DFT results

Task: estimate the r2SCAN result for NbScSi2O8 (I-4m2).
Answer: minimum Si–O interatomic distance 1.62 angstrom, minimum Nb–O interatomic distance 2.04 angstrom and minimum Sc–O interatomic distance 2.10 angstrom